First-principles data

r2SCAN run on TaMnB4 [P6/mmm, #191] finished: interband ε2 (0.5 eV) = 41, interband ε2 (0.75 eV) = 28, interband ε2 (1 eV) = 22, interband ε2 (1.25 eV) = 20, interband ε2 (1.5 eV) = 20, interband ε2 (2 eV) = 16
r2SCAN run on MgPd6Au2 [P42/mnm, #136] finished: interband ε2 (3 eV) = 10, interband ε2 (5 eV) = 5.1
r2SCAN run on ZrRhGe [P-62m] finished: interband ε2 (3 eV) = 23, interband ε2 (5 eV) = 13
r2SCAN run on Sr2PdCu6Si [R-3m, #166] finished: interband ε2 (0.5 eV) = 55, interband ε2 (0.75 eV) = 28, interband ε2 (1 eV) = 34, interband ε2 (1.25 eV) = 26, interband ε2 (1.5 eV) = 21, interband ε2 (2 eV) = 14
r2SCAN run on Ba3Mg3Zn8 [Immm, #71] finished: interband ε2 (3 eV) = 9.5, interband ε2 (5 eV) = 3.2
r2SCAN run on Y4BiN3 [P63/mmc] finished: interband ε2 (3 eV) = 4.9, interband ε2 (5 eV) = 6.5
r2SCAN run on MgRh3B [Amm2] finished: interband ε2 (3 eV) = 10, interband ε2 (5 eV) = 6.4
r2SCAN+rVV10 run on Nb2SeS3 [P3m1] finished: interband ε2 (3 eV) = 12, interband ε2 (5 eV) = 11
r2SCAN run on LaAgZn2 [Fm-3m, #225] finished: interband ε2 (0.5 eV) = 55, interband ε2 (0.75 eV) = 40, interband ε2 (1 eV) = 34, interband ε2 (1.25 eV) = 30, interband ε2 (1.5 eV) = 28, interband ε2 (2 eV) = 20
r2SCAN run on FeCo2Ir [P4/mmm, #123] finished: interband ε2 (3 eV) = 22, interband ε2 (5 eV) = 6.6
r2SCAN run on La3Rh4Zn4 [Immm] finished: interband ε2 (3 eV) = 14, interband ε2 (5 eV) = 6.4
r2SCAN run on MgCuAgAu [F-43m, #216] finished: interband ε2 (3 eV) = 10, interband ε2 (5 eV) = 3.6
r2SCAN run on Y5Bi [Cmmm, #65] finished: interband ε2 (3 eV) = 12, interband ε2 (5 eV) = 5.9
r2SCAN run on NdIr2B2 [Fddd, #70] finished: interband ε2 (0.5 eV) = 50, interband ε2 (0.75 eV) = 23, interband ε2 (1 eV) = 14, interband ε2 (1.25 eV) = 9.5, interband ε2 (1.5 eV) = 9.9, interband ε2 (2 eV) = 11
r2SCAN run on LaPd6Zn [P4/mmm, #123] finished: interband ε2 (3 eV) = 17, interband ε2 (5 eV) = 6.6
r2SCAN run on HfPd4Al3 [R-3m, #166] finished: interband ε2 (3 eV) = 9.6, interband ε2 (5 eV) = 8.0